Calculated properties

Crystal & Case & Functional & Remark & Result \\
\hline
alpha-quartz O$_2$Si & pair made of aluminum on the silicon site and carbon on the silicon site (Al$_{\mathrm{Si}}$–C$_{\mathrm{Si}}$), charge 0, spin 1/2, about C1 symmetry, nucleus: Si with 4 O at 1.60 to 1.66 Å, 1.66 Å from the atom with the most spin & r²SCAN on HSE06 geometries & - & Voronoi spin population of the atom -0.007 electrons \\
polar orthorhombic HfO$_2$ containing Si on 3.12% of cation sites and uncompensated V_O on 3.12% of O sites & zero external stress, single Hf$_{31}$SiO$_{62}$ SQS cell, concerted ferroelectric switching by O migration across the cation layers via Pbcm & r²SCAN+rVV10 & not checked against measurements & polarisation switching barrier 163.3 meV per formula unit; energy of the switched state referenced to the as-built state, dopants staying on the same sites 13.2 meV per formula unit; spontaneous polarization P$_s$ (half the switched charge along c) 72.2 μC cm⁻² \\